Simulation summary

crystal & space group & case & theory & remark & result & expt. \\
\hline
KScHfTiO$_{6}$ & #216 & - & TASK & - & conduction-band effective mass 0.88 m0 & - \\
TiZnIn & #194 & - & HSE06 & without LO-TO splitting & highest Γ-point phonon frequency 221 1/cm & - \\
211 MAX phase Ta$_{2}$AlC & - & at 5 GPa & r2SCAN & - & cell parameter a 3.052 Å; c-axis length 13.82 Å; density 11.94 g/cc; ⟨d$_{NN}$⟩ 2.328 Å; minimum first-shell distance around C 2.166 Å; first-shell C bond distance (max.) 2.166 Å & Ta2AlC (MAX phase, P63/mmc) at ambient pressure: a = 3.07, c = 13.8 Å; Ta2AlC (P63/mmc) at ambient pressure: density 11.82 g/cm³ \\
HfAuZn4 & P6/mmm & -0.8% uniaxial strain along [0001] & MACE-MPA-0 (machine-learned potential) & - & volume 16 A^3/atom & - \\